Task: estimate the r²SCAN result for the Ga_Al-Hf_Al associate in alpha-Al2O3 (charge -1) (remark: such values missed their lab check, which had only other elements).
Answer: initial-state Al 2p binding-energy shift from the perfect crystal (mean over 2 atoms 2.9 Å from the defect's centre) -0.44 eV and initial-state Al 2p binding-energy shift from the perfect crystal (mean over 3 atoms 3.1 Å from the defect's centre) -0.64 eV